Within SevenNet-l3i5 (machine-learned potential), the (010) surface plane of GeMoSi₃W (space group Amm2, No. 38) (6.8 Å thick layer) is found to have an E_surf of 1.52 J/m².
The (001) surface of HfGeO4 (space group I41/a) (7.8 Å film) was studied in GGA-PBEsol, where its E_surf equals 1.14 J/m².
The (10-11) surface plane of titanium cobalt germanide TiCo₆Ge₆ (space group P6/mmm, No. 191) (3.8 Å thick layer) was studied in GGA-PBE, where its E_surf equals 1.42 J/m².
The (11-20) surface plane of CNNbTa (space group R3m, No. 160) (4.7 Å thick layer) was studied in GGA-PBE, where its E_surf equals 2.79 J/m².
Within GGA-PBEsol, the (11-20) surface of PbCdTe2 (space group R-3m) (4.4 Å film) (remark: doubtful: it includes the strain energy of another functional's geometry) is found to have an E_surf of 0.25 J/m².
The (110) surface plane of IrCuAl₂ intermetallic (space group Cmme, No. 67) (10.8 Å thick layer) was studied in GGA-PBEsol (remark: doubtful: it includes the strain energy of another functional's geometry), where its E_surf equals 1.83 J/m².
The (010) surface plane of GeSiW (space group Cmcm, No. 63) (16.1 Å thick layer) was studied in GGA-PBEsol (remark: doubtful: it includes the strain energy of another functional's geometry), where its E_surf equals 2.21 J/m².
The (11-20) surface plane of Pb₂SeTe (space group R-3m, No. 166) (4.5 Å thick layer) was studied in GGA-PBE, where its E_surf equals 0.17 J/m².
The (001) surface plane of TiMo₂ intermetallic (space group Fmmm, No. 69) (6.6 Å thick layer) was studied in EAM (force field), where its E_surf equals 2.29 J/m².
The (010) surface plane of Au₂O₃ (auric oxide) (space group Fdd2, No. 43) (12.8 Å thick layer) was studied in r²SCAN, where its E_surf equals 1.42 J/m².
The (10-10) surface plane of MoN (molybdenum mononitride) (space group P6₃/mmc, No. 194) (12.3 Å thick layer) was studied in r²SCAN (remark: doubtful: it includes the strain energy of another functional's geometry), where its E_surf equals 2.24 J/m².
Within GGA-PBE, the (11-20) surface plane of CNTaZr (space group P3m1, No. 156) (9.4 Å thick layer) is found to have an E_surf of 2.90 J/m².
Within r²SCAN, the (11-20) surface plane of CNTi₂ (space group R-3m, No. 166) (4.5 Å thick layer) is found to have an E_surf of 3.60 J/m².
The (11-20) surface of ScHgGaO4 (space group R3m) (5.0 Å film) was studied in GGA-PBEsol, where its E_surf equals 0.63 J/m².
The (100) surface of Cr2AsSb (space group Pmn21) (7.3 Å film) was studied in DFT-LDA (remark: doubtful: it includes the strain energy of another functional's geometry), where its E_surf equals 1.44 J/m².
The (11-20) surface of 9R Li (space group R-3m) (7.7 Å film) was studied in r²SCAN (remark: doubtful: it includes the strain energy of another functional's geometry), where its E_surf equals 0.47 J/m².
Within GGA-PBE, the (10-10) surface plane of GaN (gallium(III) nitride) (11.2 Å thick layer) is found to have an E_surf of 1.56 J/m².
Within PET-OMat-S (machine-learned potential), the (110) surface of B2 CoAl (space group Pm-3m) (6.0 Å film) is found to have an E_surf of 2.10 J/m².
The (110) surface of CoNiSi2 (space group Pmm2) (8.6 Å film) was studied in GGA-PBEsol, where its E_surf equals 1.50 J/m².
Within PET-MAD-S 1.6 (machine-learned potential), the (11-20) surface plane of scandium indium aluminum nitride ScInAlN₃ (space group P3m1, No. 156) (7.8 Å thick layer) is found to have an E_surf of 2.41 J/m².
Within GGA-PBEsol, the (100) surface plane of ZrTiO₄ (zirconium titanate) (space group I-4m2, No. 119) (3.9 Å thick layer) (remark: doubtful: it includes the strain energy of another functional's geometry) is found to have an E_surf of 0.65 J/m².
The (010) surface plane of AsNb₂P (space group Imm2, No. 44) (6.8 Å thick layer) was studied in GGA-PBEsol, where its E_surf equals 2.67 J/m².
The (10-11) surface of trigonal Te (space group P3121) (9.5 Å film) was studied in PET-OMAD-S (machine-learned potential), where its E_surf equals 0.10 J/m².
Within EAM (force field), the (100) surface plane of Pd₂Ni₃ intermetallic (space group C2/m, No. 12) (11.2 Å thick layer) is found to have an E_surf of 1.83 J/m².
Within GGA-PBEsol, the (001) surface plane of NaCl-type potassium hydride (11.2 Å thick layer) is found to have an E_surf of 0.15 J/m².
Within PET-MAD-S 1.6 (machine-learned potential), the (001) surface of FeSi-type RuSi (space group P213) (21.3 Å film) is found to have an E_surf of 2.33 J/m².
The (0001) surface plane of phenacite-type germanium(IV) nitride (4.7 Å thick layer) was studied in PBE+D3(BJ) (remark: doubtful: it includes the strain energy of another functional's geometry), where its E_surf equals 2.24 J/m².
Within MACE-MPA-0 (machine-learned potential), the (100) surface plane of MgSiO₃ (magnesium metasilicate) (space group C2/m, No. 12) (10.3 Å thick layer) is found to have an E_surf of 0.86 J/m².
The (100) surface of Cd2Hg2ZnS5 (space group Imm2) (6.1 Å film) was studied in revPBE+D3, where its E_surf equals 0.60 J/m².
Within GGA-PBE, the (010) surface of HfZrN2 (space group C2/m) (4.8 Å film) is found to have an E_surf of 2.42 J/m².
Within PET-OMat-S (machine-learned potential), the (100) surface plane of palladium nickel silicide PdNiSi₂ (space group Pmn2₁, No. 31) (5.1 Å thick layer) is found to have an E_surf of 1.30 J/m².
The (010) surface of Ru2NiAl3 (space group Cmmm) (6.2 Å film) was studied in MACE-MPA-0 (machine-learned potential), where its E_surf equals 2.10 J/m².